1. Si–N bond scission by aqueous HF/H3PO4 in the SiN_x model cluster Si(NHSiH3)2(NH2)-NH2, 3 further explicit waters, etchant at 1 mol/L, its parts already together, an alternative to the lowest path found, associative path: LC-ωPBE-D3(BJ)/SMD//B3LYP-D4 (remark: this method missed its lab check; ωB97M-V's Si-N barriers are far below those from measured etch rates) activation free energy at 25 °C (largest rise from the reactants or any earlier minimum) 48.0 kJ/mol
2. Si nitride Si-N bond cleavage by OH⁻ (SiF3-NHSiH3 cluster, aqueous phase), 4 further explicit waters, etchant at 1 mol/L, associative path: LC-ωPBE-D3(BJ)/SMD//B3LYP-D4 (remark: this method missed its lab check; ωB97M-V's Si-N barriers are far below those from measured etch rates) activation free energy at 25 °C (largest rise from the reactants or any earlier minimum) 54.5 kJ/mol, per-bond log10 TST rate (rate in s⁻¹) for 1 M etchant at T = 25 °C 3.2
3. neutral Si–N hydrolysis of Si(NH2)3-NH2 (Si3N4 cluster model) in water, 6 further explicit waters, in pure water, associative path: LC-ωPBE-D3(BJ)/SMD//B3LYP-D4 (remark: this method missed its lab check; ωB97M-V's Si-N barriers are far below those from measured etch rates) activation free energy at 25 °C (largest rise from the reactants or any earlier minimum) 63.8 kJ/mol, log10 k (Eyring, per bond, k in s⁻¹, 25 °C, pure water) 1.6
4. HF-induced Ge–O bond scission in GeF3-OSi(OH)3 (a cluster representing germanium silicate) in water, 3 further explicit waters, etchant at 1 mol/L, associative path: ωB97M-V/C-PCM//B3LYP-D4 (remark: this method missed its lab check) activation free energy at 25 °C (largest rise from the reactants or any earlier minimum) 49.8 kJ/mol, per-bond log10 TST rate (rate in s⁻¹) for 1 M etchant at T = 25 °C 4.1